Computed values

| Compound | Symmetry | System | Theory | Result |
|---|---|---|---|---|
| TiBe12 | I4/mmm | - | r2SCAN meta-GGA | heat of formation -0.16 eV/atom |
| Al2CS | P-3m1 | (0001) face | r2SCAN+rVV10 | E_surf 0.13 J/m2 |